Calculated properties

## tetragonal AlCuPtTi in P4₂/mmc
PBEsol+DMFT results
theoretical band gap: 0.00 eV

## hexagonal Cu₃Nb in P6₃/mmc
PET-OMat-S (machine-learned potential) results
minimum optical phonon frequency ω_min at the Γ point (imaginary modes negative): 59.41 cm⁻¹

## trigonal Ru₃Si₂Zr in P-3m1
PET-OMAD-S (machine-learned potential) results
isotropic aggregate VS: 3.424 km/s
Debye temperature from elastic constants: 475.5 K

## InGa3SbAs3 in Pm
r²SCAN results
V/N: 25.6 Å3/atom